{"formula": "ordered AlP0.5As0.25Sb0.25", "sg": "P-42m", "xc": "DFT (PBEsol)", "hole mass (harmonic mean over directions) [m_e]": 0.253, "shear modulus (Hill average) [GPa]": 38.64, "Young's modulus (Hill average) [GPa]": 98.49, "elastic constant C11 [GPa]": 108.3, "elastic constant C12 [GPa]": 55.35}
{"formula": "Cs3ClI2", "sg": "P-3m1", "xc": "r2SCAN meta-GGA", "remark": "doubtful", "hole mass (harmonic mean over directions) [m_e]": 1.883}
{"formula": "ZnInGaSe4", "sg": "I-4", "xc": "N12", "hole mass (harmonic mean over directions) [m_e]": 0.291, "shear modulus (Hill average) [GPa]": 22.32, "Young's modulus (Hill average) [GPa]": 55.77, "highest zone-centre vibration of the computed cell [cm⁻¹]": 256.4, "energy of mixing from ZnIn2Se4 and ZnGa2Se4 in the I-42m structure [meV/atom]": -1.180, "Poisson's ratio (Hill average)": 0.250}
{"formula": "Ba3Lu2O6", "sg": "I4/mmm", "xc": "r2SCAN-L", "hole mass (harmonic mean over directions) [m_e]": 1.547}
{"formula": "ordered Mg0.5Hg0.5SiP2", "sg": "I-4", "xc": "DFT (PBEsol)", "hole mass (harmonic mean over directions) [m_e]": 0.367, "shear modulus (Hill average) [GPa]": 37.17, "Young's modulus (Hill average) [GPa]": 96.68, "elastic constant C11 [GPa]": 119.8, "elastic constant C12 [GPa]": 61.77}
{"formula": "ordered NaBa0.5Sr0.5P", "sg": "P-4m2", "xc": "r2SCAN+D3(BJ)", "hole mass (harmonic mean over directions) [m_e]": 1.179}
{"formula": "RbY2InS4", "sg": "P-6m2", "xc": "r2SCAN meta-GGA", "hole mass (harmonic mean over directions) [m_e]": 1.037}
{"formula": "ordered BeTe0.25S0.75", "sg": "Pm", "xc": "mBJ", "hole mass (harmonic mean over directions) [m_e]": 0.403}
{"formula": "ordered MgZnSn0.5Ge0.5O4", "sg": "C2/m", "xc": "r2SCAN+D3(BJ)", "remark": "doubtful", "hole mass (harmonic mean over directions) [m_e]": 1.755}
{"formula": "GaAlSb2", "sg": "Pmm2", "xc": "vdW-DF2", "hole mass (harmonic mean over directions) [m_e]": 0.084}
{"formula": "MgHg2Be2S5", "sg": "Imm2", "xc": "DFT (PBEsol)", "hole mass (harmonic mean over directions) [m_e]": 0.421}
{"formula": "ordered Cd0.4Zn0.6S0.6Se0.4", "sg": "R3m", "xc": "r2SCAN meta-GGA", "hole mass (harmonic mean over directions) [m_e]": 0.436}
{"formula": "K2ZnSiTe4", "sg": "I-42m", "xc": "DFT (PBEsol)", "hole mass (harmonic mean over directions) [m_e]": 0.575, "shear modulus (Hill average) [GPa]": 12.12, "Young's modulus (Hill average) [GPa]": 30.49, "elastic constant C11 [GPa]": 34.16, "elastic constant C12 [GPa]": 14.44, "elastic constant C13 [GPa]": 9.00}
{"formula": "MgZnCdSe3", "sg": "P1", "xc": "r2SCAN meta-GGA", "hole mass (harmonic mean over directions) [m_e]": 0.368, "shear modulus (Hill average) [GPa]": 19.86, "Young's modulus (Hill average) [GPa]": 53.15, "Poisson's ratio (Hill average)": 0.338, "longitudinal speed of sound in a polycrystal [km/s]": 4.155}
{"formula": "K2CoO2F", "sg": "P-3m1", "xc": "r2SCAN meta-GGA", "remark": "doubtful", "hole mass (harmonic mean over directions) [m_e]": 6.830}
{"formula": "HfZr2O6", "sg": "Cm", "xc": "DFT-LDA", "remark": "doubtful", "hole mass (harmonic mean over directions) [m_e]": 1.899}
{"formula": "NaCd2InSe4", "sg": "I-42m", "xc": "DFT (PBEsol)", "hole mass (harmonic mean over directions) [m_e]": 0.287, "shear modulus (Hill average) [GPa]": 10.69, "Young's modulus (Hill average) [GPa]": 29.48, "elastic constant C11 [GPa]": 51.72, "elastic constant C12 [GPa]": 36.38, "elastic constant C13 [GPa]": 36.38}
{"formula": "barium metaniobate (BaNb2O6)", "sg": "C2/m", "xc": "r2SCAN meta-GGA", "remark": "doubtful", "hole mass (harmonic mean over directions) [m_e]": 1.409}
{"formula": "ordered Mg0.25Zn0.75Te0.75Se0.25", "sg": "Amm2", "xc": "r2SCAN+rVV10", "hole mass (harmonic mean over directions) [m_e]": 0.299}
{"formula": "ScAsO3", "sg": "R3m", "xc": "HSE06 hybrid DFT", "remark": "doubtful", "hole mass (harmonic mean over directions) [m_e]": 2.688}
{"formula": "yttrium(III) selenide (Y2Se3)", "sg": "C2/m", "xc": "WC", "hole mass (harmonic mean over directions) [m_e]": 0.418}
{"formula": "Fr2LuAgI2Br4", "sg": "I4/mmm", "xc": "r2SCAN+SOC", "hole mass (harmonic mean over directions) [m_e]": 0.606}
{"formula": "CdHgZn2S4", "sg": "Amm2", "xc": "DFT (PBEsol)", "hole mass (harmonic mean over directions) [m_e]": 0.240, "shear modulus (Hill average) [GPa]": 23.79, "Young's modulus (Hill average) [GPa]": 64.03, "Poisson's ratio (Hill average)": 0.346, "longitudinal speed of sound in a polycrystal [km/s]": 4.318}
{"formula": "Li2TiF6", "sg": "P-31m", "xc": "DFT-LDA", "remark": "doubtful", "hole mass (harmonic mean over directions) [m_e]": 2.035}